First-principles data

formula  space group  theory  remark  mixing energy relative to Ti3S2SeTe3 and Sn3S2SeTe3 in the R3 structure [meV per atom]
Ti2SnS2SeTe3  P1  MS-B86bl  doubtful: it includes the strain energy of another functional's geometry  26.25
TiSn2S2SeTe3  P1  MS-B86bl  doubtful: it includes the strain energy of another functional's geometry  7.501